DFT results

We ran r2SCAN+rVV10 on one Au atom on a suspended graphene membrane with two adjacent carbon atoms missing (transition-state structure for through-plane migration across the sheet) (remark: the spin state depends on the k-mesh) and found that its local magnetic moment on the Au atom from Hirshfeld partitioning is 0.07 Bohr magnetons and its total magnetisation is 1 Bohr magnetons. We ran r2SCAN+rVV10 on one Au atom on free-standing pristine monolayer 1T-PtSe2 (where it lands) (remark: the spin state depends on the k-mesh) and found that its local magnetic moment on the Au atom from Hirshfeld partitioning is 0.20 Bohr magnetons and its total magnetisation is 1 Bohr magnetons. When free-standing defect-free H-phase MoS2 monolayer with one Au adatom, at 6% biaxial tensile strain (at the relaxed adatom position) is calculated with r2SCAN+rVV10 (remark: the spin state depends on the k-mesh), the local magnetic moment on the Au atom from Hirshfeld partitioning is 0.20 Bohr magnetons and the total magnetisation is 1 Bohr magnetons. We ran r2SCAN+rVV10 on Au adatom on a free-standing 1T-HfS2 monolayer containing a single top-layer S vacancy (transition-state structure for through-plane migration across the sheet) (remark: the spin state depends on the k-mesh) and found that its local magnetic moment on the Au atom from Hirshfeld partitioning is 0.04 Bohr magnetons and its total magnetisation is 1 Bohr magnetons.